Calculated properties

Q: What does DFT (r2SCAN) give for the triclinic ditin pyrophosphate (010) surface (top layer Sn, then O)?
A: The offset of the empty surface band minimum below the bulk CBM is 0.72 eV and the average surface stress (fxx + fyy)/2 (positive in tension) is 0.5 N/m.

Task: estimate the r²SCAN+rVV10 result for the C14H16CdN2O6S (100) surface [No. 15] (top layer 2 H, then C2H, H and H).
Answer: offset of the empty surface band minimum below the bulk CBM 0.13 eV and average surface stress (fxx + fyy)/2 (positive in tension) 0.2 N/m

Q: What does r²SCAN+U give for the orthorhombic holmium ferrite (001) surface (top layer O, then 2 O and Ho) (remark: 4f levels left out)?
A: The offset of the empty surface band minimum below the bulk CBM is 0.18 eV and the average surface stress (fxx + fyy)/2 (positive in tension) is 4.6 N/m.

Task: estimate the r²SCAN+U result for the (100) surface of Ni(BF4)F [C2/c] (ending in F over NiBF3).
Answer: offset of the empty surface band minimum below the bulk CBM 0.63 eV and average surface stress (fxx + fyy)/2 (positive in tension) 0.2 N/m

Task: estimate the r²SCAN+U result for the rock-salt nickelous oxide (100) surface (top layer NiO, then NiO).
Answer: offset of the empty surface band minimum below the bulk CBM 0.49 eV and average surface stress (fxx + fyy)/2 (positive in tension) 3.6 N/m

Task: estimate the DFT (r2SCAN) result for the 2H-aluminum monophosphide (11-20) surface (top layer AlP, then AlP).
Answer: offset of the empty surface band minimum below the bulk CBM 0.14 eV and average surface stress (fxx + fyy)/2 (positive in tension) 0.5 N/m

Q: What does DFT (r2SCAN) give for the (011) surface plane of ziesite (copper divanadate) (top layer O, then O and 3 O)?
A: The offset of the empty surface band minimum below the bulk CBM is 0.32 eV and the average surface stress (fxx + fyy)/2 (positive in tension) is 1.2 N/m.

Q: What does DFT (r2SCAN) give for the (110) surface of Sr5Si2N6 [C2/c] (ending in N over Sr)?
A: The offset of the empty surface band minimum below the bulk CBM is 0.95 eV and the average surface stress (fxx + fyy)/2 (positive in tension) is -0.3 N/m.

Task: estimate the DFT (r2SCAN) result for the Ta2Ni3S8 (100) surface [No. 55] (top layer S, then Ni, S, S, Ta and S).
Answer: offset of the empty surface band minimum below the bulk CBM 0.12 eV and average surface stress (fxx + fyy)/2 (positive in tension) 0.0 N/m

Task: estimate the DFT (r2SCAN) result for the (21-30) surface of wurtzite GaN [P63mc] (ending in GaN over GaN).
Answer: offset of the empty surface band minimum below the bulk CBM 0.13 eV and average surface stress (fxx + fyy)/2 (positive in tension) -0.9 N/m

Q: What does DFT (r2SCAN) give for the (0001) surface of SrZr4(AsO4)6 [R-3] (ending in Zr over 3 O and 3 O)?
A: The offset of the empty surface band minimum below the bulk CBM is 0.35 eV and the average surface stress (fxx + fyy)/2 (positive in tension) is 1.5 N/m.

Q: What does DFT (r2SCAN) give for the Mg3ZnO4 (102) surface [No. 47] (top layer Mg3ZnO4, then Mg3ZnO4)?
A: The offset of the empty surface band minimum below the bulk CBM is 0.56 eV and the average surface stress (fxx + fyy)/2 (positive in tension) is 3.7 N/m.

Task: estimate the r²SCAN+U result for the Co2(TeO3)F2 (010) surface [No. 62] (top layer a half layer of TeO, then O).
Answer: offset of the empty surface band minimum below the bulk CBM 0.27 eV and average surface stress (fxx + fyy)/2 (positive in tension) 1.1 N/m

Task: estimate the DFT (r2SCAN) result for the (011) surface of BeSiAsP [I212121] (ending in half a plane of As over Be).
Answer: offset of the empty surface band minimum below the bulk CBM 0.26 eV and average surface stress (fxx + fyy)/2 (positive in tension) 3.0 N/m

Task: estimate the r²SCAN+rVV10 result for the KZnSb (10-10) surface [No. 194] (top layer Zn (out of ZnSb), then Sb (out of ZnSb) and 2 K).
Answer: offset of the empty surface band minimum below the bulk CBM 0.69 eV and average surface stress (fxx + fyy)/2 (positive in tension) -0.1 N/m

Q: What does DFT (r2SCAN) give for the rhombohedral tetraaluminium tricarbide (01-15) surface [No. 166] (top layer Al, then Al and C)?
A: The offset of the empty surface band minimum below the bulk CBM is 1.22 eV and the average surface stress (fxx + fyy)/2 (positive in tension) is -1.5 N/m.

Task: estimate the r²SCAN+U result for the (10-2) surface of SrCo(CO3)2 [P-1] (ending in O over O and SrCoC2O2).
Answer: offset of the empty surface band minimum below the bulk CBM 0.13 eV and average surface stress (fxx + fyy)/2 (positive in tension) 1.4 N/m

Q: What does r²SCAN+rVV10 give for the C13H11CdCl2NO5 (10-1) surface [No. 4] (top layer H, then H (out of HCl), CN, H (out of C2H), C2H2 (out of C2H3), 3 C, H, H (out of C2H3), 2 C (out of C2H), Cl (out of HCl) and Cl)?
A: The offset of the empty surface band minimum below the bulk CBM is 1.03 eV and the average surface stress (fxx + fyy)/2 (positive in tension) is 0.0 N/m.

Task: estimate the r²SCAN+rVV10 result for the (100) surface of ZnBeTe2 [Pmn21] (ending in ZnBeTe2 over ZnBeTe2).
Answer: offset of the empty surface band minimum below the bulk CBM 0.13 eV and average surface stress (fxx + fyy)/2 (positive in tension) 0.4 N/m

Q: What does DFT (r2SCAN) give for the SrCu2S2 (001) surface [No. 62] (top layer SrS, then Cu)?
A: The offset of the empty surface band minimum below the bulk CBM is 0.18 eV and the average surface stress (fxx + fyy)/2 (positive in tension) is -0.6 N/m.

Q: What does r²SCAN+rVV10 give for the Cs(NH3)OH (011) surface [No. 14] (top layer H, then 2 H (out of 3 H), H (out of 3 H) and NO)?
A: The offset of the empty surface band minimum below the bulk CBM is 0.97 eV and the average surface stress (fxx + fyy)/2 (positive in tension) is 0.2 N/m.

Q: What does DFT (r2SCAN) give for the BiHfSbO6 (10-10) surface [No. 163] (top layer Sb (out of HfSb), then a half layer of O, a half layer of O, Hf (out of HfSb) and Bi2O4)?
A: The offset of the empty surface band minimum below the bulk CBM is 1.24 eV and the average surface stress (fxx + fyy)/2 (positive in tension) is -1.3 N/m.

Task: estimate the r²SCAN+rVV10 result for the Ba3Sb2O (010) surface [No. 55] (top layer Ba, then O).
Answer: offset of the empty surface band minimum below the bulk CBM 0.11 eV and average surface stress (fxx + fyy)/2 (positive in tension) 0.4 N/m

Task: estimate the r²SCAN+U+rVV10 result for the CoSb2S2O4F12 (010) surface [No. 2] (top layer F, then F and S).
Answer: offset of the empty surface band minimum below the bulk CBM 0.20 eV and average surface stress (fxx + fyy)/2 (positive in tension) 0.2 N/m